DFT results

Crystal; Symmetry; System; Method; Remark; Result
tetragonal SrTiO₃; -; missing Ti atom (V_{Ti}), M_tot = 1 μ_B at q = -1, M_tot = 0 μ_B at q = -2, metastable state at q = -2; DD-r2SCAN; "one charge is never the lowest (negative U); depends on the cell's size; may include a distortion of the host itself; such values missed their lab check"; "vertical emission energy if radiative (electron capture at charge -1) 0.23 eV; vertical photoionization energy (electron release from charge -2) 3.20 eV; vertical emission energy if radiative (hole capture at charge -2) 0.55 eV; vertical photoionization energy (hole release from charge -1) 3.52 eV"
SiCl3 adsorbed on Ni-terminated δ-Ni2Si(100) (axes b < a < c) precovered with 3.8 SiCl per nm²; -; 1.05 nm² cell; optB88-vdW//rev-vdW-DF2; the same calculation in rev-vdW-DF2 missed its lab check on clean surfaces; "formation energy (against HCl(g), SiH4(g) and H2(g)) -4.15 eV; change in adsorption energy from the clean surface (positive if weaker) -0.12 eV"
amorphous InGaZnO4 of low density (5.53 g/cm³); -; "In atom (bonded to 5 O and 1 H; to 6 O without the defect; 1.89 Å from the defect) at an O vacancy holding one H (charge -1; as H on metal; the missing O was bonded to 3 In and 1 Zn; nearest metals Zn at 2.1 Å, In at 2.3 Å, In at 2.5 Å, In at 2.5 Å and In at 2.8 Å)"; r²SCAN; "not checked against measurements; a learned potential made the glass; it may ionize in a larger cell; metals trap two of the electrons, and in HSE06 such forms are almost never as stable as charge +1; without the cell's charged background, about 0.2 eV higher per unit of positive charge; with the core hole its sign may differ"; "initial-state In 1s binding-energy shift (relative to its element's mean in the defect-free film) 0.08 eV; initial-state In 1s binding-energy shift (relative to the same atom without the defect) -0.05 eV"
aqueous-phase hydrolysis of the Si-O linkage by water in the SiF₃-OSiH₃ cluster representing SiO₂; -; 6 additional explicit water molecules, pure water, associative pathway, not the lowest one found; ωB97M-V/C-PCM//B3LYP-D4; "this method missed its lab check; rough, as a constrained structure stands in for a saddle"; Gibbs energy barrier at 25 °C (largest rise from the reactants or any minimum reached first) 35.5 kJ/mol
dissociation of NiCl₂* into NiCl* and Cl* on the Si-terminated NiSi₂(111) surface precovered with 15.6 Si atoms/nm²; -; 1.15 nm² of surface per periodic cell; RPBE//rev-vdW-DF2; "this method puts whole depositions too far uphill; an adsorbed state may be short-lived; it may split as it lands"; reaction energy (each species adsorbed separately) -0.44 eV
the reaction Mo(C6H6)2(g) + 6 NH3(g) → Mo(s) + C6H6(g) + 6 HCN(g) + 9 H2(g); -; -; rev-vdW-DF2; this method missed its lab check, putting depositions too far uphill; "electronic reaction energy 11.43 eV; reaction free energy with each gas at 1 bar (200 °C) 3.38 eV; reaction free energy with each gas at 1 bar (300 °C) 2.13 eV; reaction free energy with each gas at 1 bar (400 °C) 0.87 eV"
zinc blende GaAs; -; pair made of Si substituting for Ga and a missing Ga atom (Si_{Ga}–V_{Ga}), charge 0, Cs symmetry, local vibrational mode: the 2nd highest of 3; RPBE at r2SCAN's lattice; the ground state's spin is unsure; harmonic wavenumber (64-site cell, one k-point) 364 cm-1
cerium oxide (CeO₂); No. 225; CaF2-type, under uniaxial tensile stress along [100]; RPBE; past the first instability in r2SCAN; "true tensile stress (at 37.5% tensile strain) 62.1 GPa; true tensile stress (at 40% tensile strain) 63.2 GPa; true tensile stress (at 42.5% tensile strain) 63.6 GPa; true tensile stress (at 45% tensile strain) 63.7 GPa; true tensile stress (at 47.5% tensile strain) 63.5 GPa; true tensile stress (at 50% tensile strain) 63.4 GPa"
SiC; P63mc; wurtzite structure, in tension along [0001], other stresses relaxed; r²SCAN; -; "shortest Si-C distance (among the unstrained crystal's neighbours, at the highest stress) 1.89 Å; longest Si-C distance (among the unstrained crystal's neighbours, at the highest stress) 2.24 Å"
wurtzite AlN; P63mc; B on Al's site next to O on N's site, charge 0, spin 1/2, about Cs symmetry, nucleus: B with 3 N at 1.59 to 1.60 Å and 1 Al at 2.46 Å, part of the defect and with the most spin; DD-PBE0 on HSE06 geometries; -; "isotropic ¹¹B hyperfine coupling a 110 MHz; axial ¹¹B hyperfine coupling b (A∥ = a + 2b) 33.8 MHz; quadrupole coupling eQVzz/h of ¹¹B -0.06 MHz; net spin on the atom (in its Voronoi cell) 0.487 electrons"
phosphorus at the coincidence-lattice interface of copper (111) with the titanium-terminated (111) face of TiN; -; 0.66 nm² of interface per solute atom, surface cell ratio 4:3, relative rotation 30°, residual TiN strain -2.4% / -2.4%; r²SCAN; "not checked against measurements; an idealized interface, with no sites tried inside the TiN"; segregation energy from a substitutional site in bulk Cu (negative if bound) (most stable site) -0.92 eV
P42/nmc tetragonal Hf₀.₅Zr₀.₅O₂:(Sc,Cl), Sc on 6.25% of cation sites, Cl on 3.12% of anion sites; -; fully relaxed, single Hf₁₅Zr₁₅Sc₂O₆₂Cl₂ SQS; LDA; "the same calculation in r2SCAN+rVV10 missed its lab check; the tetragonal cell is distorted, and is tetragonal only on average"; energy relative to the polar Pca21 phase 35.9 meV per formula unit
amorphous ternary oxide containing indium and gallium in a mole ratio of 1 to 5; -; O atom (bonded to 3 Ga at 1.82 to 1.88 Å) (the lower in coupling of 2 such), pristine structure from quench run 4; r2SCAN with semicore states; "such values missed their lab check; a learned potential made the glass"; quadrupole coupling C_Q of ¹⁷O 4.27 MHz
one Pb atom on free-standing monolayer 1H-MoS2 with a 21.8° tilt boundary of pentagons and heptagons, with Mo-Mo bonds; -; -; r2SCAN+rVV10; not checked against measurements; barrier to pass through the sheet from where it lands 4.51 eV
c-In₂O₃; -; Os substituting for In (Os_{In}), charge +3, spin 1, on the In site with 6 O at a mean 2.19 Å, about C2 symmetry, nucleus: In with 6 O at 2.13 to 2.41 Å, 3.43 Å from the atom with the most spin, mean of 2 alike; PBEsol on HSE06 geometries; -; "quadrupole coupling eQVzz/h of ¹¹⁵In 196 MHz; net spin on the atom (in its Voronoi cell) 0.011 electrons"
amorphous ternary oxide containing indium and zinc in a mole ratio of 2 to 1; -; "O atom (bonded to 2 In and 2 Zn; 3.18 Å from the defect) at an O vacancy with one H 2.5 Å away (charge -1; as H on metal; the missing O was bonded to 4 In; the metals nearest to the vacant site are In at 1.6 Å, In at 1.9 Å, In at 2.4 Å, In at 2.6 Å and Zn at 3.6 Å)"; r²SCAN; "such values missed their lab check; a learned potential made the glass; it may ionize in a larger cell; metals trap two of the electrons, and in HSE06 such forms are almost never as stable as charge +1"; "quadrupole coupling C_Q of ¹⁷O 1.13 MHz; field-gradient asymmetry η 0.68"
O interstitial close to the Si(001)/Si₂N₂O interface; -; 0.6 Å into the Si from interface 2, bonded to 2 Si when charged 0 and to 2 Si when charged -2, Fermi level set to the Si valence-band maximum, relative to O₂ molecules; HSE; "one site in one model; its rebonding leaves an atom further out short of a bond; the defect moves or rebonds away from this site; not checked against measurements"; formation energy (charge -2) 0.26 eV
O vacancy near the SiO₂/Si₀.₅Ge₀.₅(001) interface, with Si₀.₅Ge₀.₅ strained to Si; -; 0.9 Å into the Si0.5Ge0.5 from interface 1, total charge 0, reaction: Si-Si + HF → Si-F + H-Si; r²SCAN; "one path at one site in one model; not checked against measurements"; reverse barrier 2.43 eV
Hf; No. 194; Cl in an interstitial position (Clᵢ), Cl at its preferred site, with 6 Hf in its coordination shell; r²SCAN; -; "shortest Cl-Hf distance 2.43 Å; distance of Cl from the nearest ideal Hf site 2.23 Å"
Pca2_1 HfO₂ (010) slab in vacuum (6 cation layers); -; polar axis c, 2×1 cell, bare, doped with 1 Al for Hf and 1 interstitial H per 53 Å² cell, dopants in the middle layers; r2SCAN on r2SCAN+rVV10 geometries; not checked against measurements; solution energy (taking up corundum and H2O and giving off monoclinic HfO2) 0.336 eV per Al
non-crystalline HfO₂ carrying 6.7 fluorine atoms per nm² of surface; -; "C atom (bonded to H, 2 C and Hf; one of 5 alike) of intact adsorbed HfCp(NMe2)3, adsorbed at a surface density of 0.84 × 10¹⁴ per cm²"; HSE06 ΔSCF on r2SCAN+rVV10 geometries; "its lab check passed, but had no case like this; one small patch, and a learned potential made the glass; the surface is metastable, as it has a lower form"; core-level C 1s binding energy (from the vacuum level of the adsorbate-free surface, calibrated to one measured line) 290.86 eV
inward diffusion of B at the Si-terminated (021) face of the C49 phase of TiSi₂; -; axes a < c < b, 1.2 B atoms/nm², from its most stable site on the surface to that up to 2.37 Å deep; rev-vdW-DF2; "not checked against measurements; the real surface would probably be partly covered by its own adatoms; the saddle leads to a state with a displaced host atom"; "overall barrier (without zero-point energy) 1.43 eV; zero-point correction to the barrier -0.04 eV; rate prefactor (300 °C) 7.5e+12 s⁻¹"
diffusion of the pair of substitutional Cl and a vacancy on Cu sites along the (112)[1-10] symmetric tilt grain boundary in θ-CuAl2; -; -; RPBE; "not checked against measurements; a path might leave an antisite behind; a lower path may exist"; "migration barrier (along [1-10]) 2.21 eV; migration barrier (along [11-1]) 2.21 eV"
a-Si₃N₄ with 4.3 NH₂/nm² and 4.3 NH/nm²; -; etch step (*N)3Si(NH2) + HCl(g) → (*N)3SiCl + NH3(g) (HCl replacing NH2), Si center with Si-N distances of 1.72, 1.75, 1.77 and 1.77 Å before reaction, 1.72 Å bond cleaved, 1.16 nm² simulation cell; transition-state theory on HSE06-D3(BJ)//r2SCAN+rVV10 with a ωB97M-V cluster correction; "r2SCAN+rVV10 missed its lab check on barriers; a higher saddle may lie on the way; its edge-sharing tetrahedra may be unusually reactive; one patch of a glass that a learned potential made; one site of one small amorphous model; the saddle covers only a later part of the step; the surface is metastable, as it has a lower form"; "log10 of the rate of crossing the barrier in s⁻¹ (from the gas at 1 Torr, per free site, 600 °C) -1.2; log10 of the rate constant of crossing the barrier in s⁻¹ (from the adsorbed state, 25 °C) -17.2; log10 of the rate constant of crossing the barrier in s⁻¹ (from the adsorbed state, 250 °C) -4.1; log10 of the rate constant of crossing the barrier in s⁻¹ (from the adsorbed state, 600 °C) 3.0"